Simulation summary

uncovered (0001) face of ruthenium, surface Ru atom (bonded to H and 9 Ru; level with the adsorbate-free surface's top heavy atom; one of 2 alike) beside reacted HexSH (split into C6H13S (on Ru) and H (on Ru)), surface coverage 0.99 nm⁻² by r2SCAN+rVV10 (remark: other products may be lower) -> d(Ru–H) 1.91 Å, length of the shortest ruthenium–ruthenium bond 2.57 Å, longest Ru-Ru bond distance 2.74 Å